crystal	case	method	remark	C_Q(⁷¹Ga) [MHz]	η (EFG)
amorphous InGaZnO4 with a low mass density of 5.24 g cm⁻³	Ga atom (bonded to 4 O; 3.59 Å from the defect) at an O vacancy (charge 0; the missing O was bonded to 1 In, 1 Ga and 1 Zn; nearest metals Ga at 1.5 Å, Zn at 1.7 Å, In at 2.3 Å, Zn at 3.0 Å and Zn at 3.2 Å)	r2SCAN meta-GGA	such values missed their lab check; a learned potential made the glass; the structure isn't a minimum in HSE06	-14.5	0.32